Simulation summary

monoclinic BiO3Sr; r²SCAN; convex hull distance ΔE_hull: 0.0 meV/atom; cohesive energy of the solid: 4.52 eV atom⁻¹; ρ_calc: 7.39 g/cm3; energy of formation including the spin-orbit interaction: -1.898 eV atom⁻¹
GaInO3 [R-3, no. 148]; r²SCAN; convex hull distance ΔE_hull: 44 meV/atom; cohesive energy of the solid: 4.68 eV atom⁻¹; ρ_calc: 6.94 g/cm3